| crystal | system | functional | remark | EB(W 4f7/2) (EF = 0, calibrated to one experimental line) [eV] | W 4f7/2 relative binding energy (substrate line set to zero) [eV] |
|---|---|---|---|---|---|
| W(110)-(2×1) with 0.5 ML of O in threefold hollow sites | surface W atom (bonded to O and 10 W, and to O of the adsorbate; 1.2 Å below the adsorbate-free surface's top heavy atom) beside the adsorbed product of the step H2O → OH* + H* (H2O dissociates at a bond to H), adsorbed at a surface density of 0.88 × 10¹⁴ per cm² | RPBE ΔSCF on r2SCAN+rVV10 geometries | its lab check passed, but had no case like this; the product may have lower forms | 31.71 | 0.31 |